Simulation summary

r²SCAN on HSE06 geometries gives H in an interstitial position complexed with N-site C in h-BN [P6_3/mmc] (at the measured lattice, charge -1, spin 1/2, about C3v symmetry, nucleus: N with 3 B at 1.43 to 1.45 Å, 3.02 Å from the atom with the most spin, mean of 6 alike) (remark: this charge is never the stable one) a CQ(¹⁴N) of -0.35 MHz and a N↑ − N↓ in the atom's Voronoi cell of 0.000 electrons.